First-principles data

[PBEsol] YFeB in P4/nmm, neutral Y-on-Fe antisite, 24-atom cell: average DOS within approximately ±0.4 eV of the Fermi level = 0.897 states/eV per atom, spin polarization near the Fermi level = -17.53 %, cell spin magnetic moment = 6.111 Bohr magnetons, maximum local spin moment = 1.514 Bohr magnetons
[HSE06] InNiSb in F-43m, (110) surface, 4.4 Å film (remark: doubtful): work function φ = 4.29 eV
[EAM (force field)] MgNi3 in P-4m2: C44 = 49.25 GPa, isotropic Poisson ratio (VRH) = 0.354
[r2SCAN+D3(BJ)-ATM] monoclinic GaAl4B3N8 in Cm, neutral V(N) defect (site 5 of 8), supercell size: 48 atoms, reference: pure elements: E_f = 5.49 eV
[LDA] monoclinic Ni3AgSn2Sb(010) surface in Cm, t_film = 10.3 Å (remark: doubtful: it includes the strain energy of another functional's geometry): surface energy σ = 1.24 J/m2
[r2SCAN] tetragonal NiPd2Cd4 in I4/mmm: ρ_calc = 10.05 g/cm^3, average nearest-neighbor distance = 2.763 Å, unit-cell edge length a = 3.070 Å, lattice parameter c = 25.29 Å, avg. distance from Pd to its 12 NNs = 2.901 Å, avg. distance from Ni to its 12 NNs = 2.819 Å
[LDA] rhombohedral Cs5AuAsP in R3m (remark: doubtful: the result may owe much to the strain of another method's geometry): calculated E_gap = 0.59 eV
[HSE06] monoclinic Cd3Zn3Te2S2Se2 in Cm: cell volume per atom = 26.7 Å3/atom
[PBEsol] Au3InGaSb in P21/m: average DOS within approximately ±0.4 eV of the Fermi level = 0.385 states/eV per atom
[r2SCAN] monoclinic Ta3Nb2Te4 in Cm (remark: doubtful: it relaxed to a cell whose proportions differ from the given one's by over 8%): average DOS within approximately ±0.4 eV of the Fermi level = 0.430 states/eV per atom, modulus of rigidity (Hill average) = 32.02 GPa, VRH-averaged elastic modulus E = 81.43 GPa, maximum zone-centre phonon frequency ω_max of the modelled cell = 266.0 cm^-1, energy of mixing ΔE_mix (reference states: Nb5Te4 and Ta5Te4, both in space group I4/m) = 4.293 meV atom⁻¹, isotropic Poisson ratio (VRH) = 0.272
[PBEsol] tetragonal Zr5Se4(001) surface in I4/m, t_film = 3.6 Å: calculated E_gap = 0.23 eV
[r2SCAN] trigonal FrCu3S2 in P-3m1, Ag(Cu) defect, substituted fraction x = 1/18: unit-cell edge length a = 5.395 Å, lattice parameter c = 6.855 Å, ⟨d_NN⟩ (dopant site, 2-fold coordination) = 2.402 Å, relative change in mean atomic volume = 0.914 %